DFT results

palladium telluride (Pd4Te) (Fdd2, No. 43), (010) face, 13.2 Å thick layer
functional: vdW-DF-cx
remark: doubtful: it includes the strain energy of another functional's geometry
surface formation energy: 1.1 J/m^2

hafnium niobium boride (HfNb2B4) (Immm, No. 71), (100) face, 7.9 Å thick layer
functional: HSE06
remark: doubtful: it includes the strain energy of another functional's geometry
surface formation energy: 3.6 J/m^2